Computed values

## U₂Co₃Ge (space group P6₃/mmc)
PBEsol results
net magnetic moment μ: 0.1 μB/atom

## ScRhCu2 (space group I4/mmm), (100) surface, 5.5 Å film
r2SCAN results
calculated band gap Eg: 0.0 eV

## ScAu₈Ag₂, (100)-oriented film, ~14 Å thick, indexed on the ordered crystal's axes, outermost Ag replaced by Li
vdW-DF-cx results
remark: doubtful
DOS near EF (about ±0.2 eV): 0.258 states/eV per atom

## (110) FrTlCl₃ surface (space group Fm-3m), t_film = 15.6 Å
HISS results
ionization potential: 7.0 eV

## Zn₅TeS₂Se₂ (space group P1)
WC results
remark: doubtful: it includes the strain energy of another functional's geometry
alloy formation enthalpy from the C2 parent compounds Zn₅S₃Se₂ and Zn₅Te₃Se₂: 14.46 meV per atom

## LiScZrCoCu₂Al₃ (space group Pm)
PBEsol results
V/N: 15 A^3/atom

## Hf₂IrCo₂ (space group P4/mbm)
PET-OMat-S (machine-learned potential) results
bulk modulus: 184 GPa

## UNi4Al (space group F-43m), neutral U-on-Ni antisite, 24-atom cell
r2SCAN results
average outward breathing displacement of the defect's nearest neighbours: 0.165 Å
maximum change in position of a host atom: 0.349 Å